compound & symmetry & system & functional & remark & result \\
\hline
Fe2Ru3Co4Ni & Pm & - & GGA-PBEsol & - & density of states within about 0.4 eV of the Fermi level 1.320 states/eV per atom; spin polarisation near the Fermi level -5.84 %; largest spin moment on one atom 2.430 μB \\
CaYIr & F-43m & (110) surface, 7.1 Å film & vdW-DF-cx & doubtful: the gap is so narrow that the bands may be crossed or inverted & calculated band gap 0.11 eV \\
Ca2FeN2 & C2/m & (001) surface, slab thickness = 5.6 Å & r²SCAN & not the ground state; doubtful & electron affinity 1.71 eV \\
Ni5Ge & C2/m & - & r²SCAN & - & density of states within about 0.4 eV of the Fermi level 0.981 states/eV per atom; spin polarisation near the Fermi level -48.41 %; largest spin moment on one atom 0.442 μB \\
PdGaO2 & R-3m & - & MACE-MPA-0 (machine-learned potential) & - & energy of formation -1.31 eV per atom \\
Li2PbGeSe4 & I-42m & - & optPBE-vdW & - & mean electron mass 0.36 electron masses \\
In2GaAlP4 & Amm2 & neutral Ga_i, 32-atom supercell, elemental reference states & vdW-DF2 & - & defect formation energy 3.21 eV \\
Li2TaNbO6 & Pmm2 & - & r2SCAN50 & - & calculated widest gap near the Fermi level 6.769 eV; calculated gap between filled and empty levels 6.769 eV \\
Nb2V3Mo2 & R-3m & - & MVS & - & calculated band gap 0.00 eV \\
NaScPb2O6 & R3 & Bi_Pb (site 1 of 2), substituted fraction x = 1/6 & TASK & - & calculated widest gap near the Fermi level 1.190 eV; calculated gap between filled and empty levels 0.000 eV \\
Cs4CdNi3F12 & R-3m & Fe_Ni (site 1 of 2), substituted fraction x = 1/6 & r²SCAN & - & lattice constant a 6.205 Å; lattice constant c 30.09 Å; mean distance from the doped site to its 6 nearest neighbours 2.049 Å; change in volume per atom 0.570 % \\
Ti2NbIn & P4/mmm & neutral In-on-Nb antisite, 32-atom cell & HSE03 & - & density of states within about 0.4 eV of the Fermi level 0.773 states/eV per atom \\